First-principles data

According to r²SCAN molecular dynamics, the recoil ejection of O from the surface of clean W(110) surface after addition of 4.7 O/nm² (kick along the outward normal to the O atom, which has 3 O-W bonds to the surface and lies 0.01 Å below the highest atom, 0.85 nm² cell at 0 K) (remark: not checked against measurements) has an outward kinetic energy left to the O once it has escaped (estimated after a recoil of 7.779 eV) of 0.22 eV and an outward kinetic energy left to the O once it has escaped (estimated after a recoil of 10.72 eV) of 3.20 eV.